| formula | theory | In height above the topmost atoms of the clean surface [angstrom] | off-centre displacement of the indium atom [angstrom] | closest indium–rhodium contact distance [angstrom] | net charge on indium (Bader partitioning) [e] | largest atomic displacement in the host lattice [angstrom] |
|---|---|---|---|---|---|---|
| single indium solute atom on a substitutional site 5.2 Å below the (110) surface of rhodium | rev-vdW-DF2 | -5.23 | 0.00 | 2.69 | 0.73 | 0.12 |